SbInF<sub>6</sub> (R-3) was studied in PET-MAD-S 1.6 (machine-learned potential), where its C44 equals 31.40 GPa, its Hill-averaged Poisson ratio equals 0.092, its speed of sound (longitudinal, polycrystalline) equals 2.830 km s⁻¹, its polycrystalline transverse sound velocity equals 1.897 km s⁻¹ and its elastic Debye temperature θ<sub>D</sub> equals 245.3 K.

As measured, P (α white, I-43m) has a density of 1.83 g/cm³ (293 K). simple cubic P was studied in r²SCAN+D3(BJ), where its ρ equals 3.648 g/cm3, its mean NN distance equals 2.416 Å, its lattice constant a equals 2.416 Å and its minimum P–neighbor distance d<sub>min</sub> equals 2.416 Å.